Computed values

Crystal; Space group; Theory; Result
CuAlI4; #82; DFT-PBE; "calculated density 4.02 g/cm^3; E_hull (compound itself excluded from the hull) -23 meV per atom; energy of cohesion 2.56 eV/atom"
MnAs8Te; P21/m; DFT (r2SCAN); "calculated density 5.08 g/cm^3; energy of cohesion 2.94 eV/atom"